{"formula": "planar-constrained hexagonal h-AlN with 16.7% of the cations replaced by Lu", "case": "epitaxially strained to the (0001) plane of the wurtzite phase at -2% biaxial strain, single Al40Lu8N48 SQS", "xc": "LDA", "remark": "not checked against measurements", "energy referenced to the wurtzite film [meV per formula unit]": 507.0}
{"formula": "non-crystalline In–Ga–Zn oxide with [In]:[Ga]:[Zn] = 2:1:1", "case": "O atom (neighbours Zn at 1.92 Å (which has 3 O), In at 2.10 Å (5 O), In at 2.12 Å (6 O); 2.68 Å from the defect) at interstitial H (charge -1; as H on metal; nearest metals Zn at 1.7 Å, Zn at 1.7 Å, In at 2.5 Å, Ga at 3.0 Å and Zn at 3.2 Å)", "xc": "r2SCAN", "remark": "not checked against measurements; a learned potential made the glass; usually not the lowest form at this charge; without the cell's charged background, about 0.2 eV higher per unit of positive charge; with the core hole its sign may differ", "initial-state ΔBE(O 1s) vs. the O mean in the defect-free film [eV]": -0.54, "ΔE_B(O 1s, initial state) with respect to the same site in the defect-free cell [eV]": -0.42}
{"formula": "the gas-phase dissociation Rh(CO)3⁺ → Rh(CO)2⁺ + CO", "xc": "ωB97M-V//ωB97X-D3(BJ)", "remark": "not checked against measurements; a ground state's spin is unsure", "E_diss at 0 K [eV]": 1.64}
{"formula": "single Ru adatom on Cu(111) with 0.25 ML Ge substituted into the top layer", "xc": "PBEsol", "remark": "the same calculation in r2SCAN+rVV10 missed its lab check on metal adatoms; functionals disagree on its spin; the added element's arrangement is assumed", "atomic adsorption energy with respect to the isolated atom (negative means binding) [eV]": -4.233}
{"formula": "the product complex of the gas-phase ligand exchange TaCl5 + Al(C2H5)3 → Ta(C2H5)Cl4 + Al(C2H5)2Cl", "case": "singlet", "xc": "ωB97X-D3(BJ)", "Al-Cl internuclear distance for the bond formed in going from reactants to products [Å]": 2.28, "MBO of the Al–Cl bond that forms in the reaction": 0.63}
{"formula": "gas-phase ligand-exchange intermediate (reactants CuI + AlH3, products CuH + AlH2I)", "case": "total spin 0, having both the existing and the new bonds", "xc": "ωB97X-D3(BJ)", "S − S(separated reactants) at 298 K and 1 bar [J/(mol K)]": -128.9, "Cu···Al separation in the additional bonding contact between the reactants [Å]": 2.44, "Mayer bond order (MBO) of the additional Cu–Al bond linking the reactants": 0.38, "net charge of the first reactant fragment from Hirshfeld population analysis [e]": 0.21}
{"formula": "non-crystalline In–Ga–Zn oxide with [In]:[Ga]:[Zn] = 3:1:2", "case": "metal atom (of those within 4 Å) whose 1s level changes most at interstitial H (charge +1)", "xc": "LAK ΔSCF on r2SCAN geometries", "remark": "not checked against measurements; a learned potential made the glass; without the cell's charged background, about 0.2 eV higher per unit of positive charge; some sites aren't minima in HSE06; some sites include a lasting rearrangement of the glass", "ΔE_B(In 3d) relative to the In average in the defect-free film (mean of the 4 sites coordinated to 5 O) [eV]": 0.07, "ΔE_B(In 3d) relative to the In average in the defect-free film (mean of the 6 sites coordinated to 6 O) [eV]": 0.13}
{"formula": "pair of neutral I and Tl atoms in vacuum", "case": "lowest-lying state found, rV(r)/(Z_1Z_2) in atomic units", "xc": "scalar-relativistic r2SCAN", "remark": "not checked against measurements", "screening function χ at an internuclear separation of 0.4 Å": 0.0590, "screening function χ at an internuclear separation of 0.45 Å": 0.0466, "screening function χ at an internuclear separation of 0.5 Å": 0.0377, "screening function χ at an internuclear separation of 0.6 Å": 0.0255, "screening function χ at an internuclear separation of 0.7 Å": 0.0173, "screening function χ at an internuclear separation of 0.8 Å": 0.0120}
{"formula": "reaction Ti(CH3CH(CH3)O)3(NH)* → Ti(CH3CH(CH3)O)3* + NH* on N/Ti-terminated TiN(100)", "xc": "optB88-vdW//rev-vdW-DF2", "remark": "the same calculation in rev-vdW-DF2 missed its lab check", "transition-state energy relative to the adsorbed reactant [eV]": 2.25}
{"formula": "MoC", "sg": "P-6m2, #187", "case": "copper diffusing by the vacancy mechanism, substituting for Mo, as a complex with a vacant Mo site", "xc": "RPBE on r2SCAN geometries", "remark": "not checked against measurements; activation energies built on it missed their lab check", "activation energy for migration within the (001) plane [eV]": 2.71, "E_m (3D), upper bound [eV]": 3.38, "highest saddle-point energy for solute jumps, relative to the most stable solute–vacancy pair [eV]": 1.55}
{"formula": "CH3C(O)CHC(CH2)O(a) → CH2C(O)CHC(CH2)O(a) + H(a) on the Mo(321) facet", "xc": "optB88-vdW//rev-vdW-DF2", "remark": "the same calculation in rev-vdW-DF2 missed its lab check", "transition-state energy relative to the adsorbed reactant [eV]": 0.60}
{"formula": "monoclinic HfO2", "sg": "P21/c", "case": "As on O's site, on the O site with 3 Hf neighbours at a mean 2.08 Å, net spin 1 μB at charge 0 and 0 μB at charge -1", "xc": "HSE06", "remark": "one charge is never the lowest (negative U); such values missed their lab check", "PL band width W(0 K) for electron capture by the 0 state [eV]": 0.49}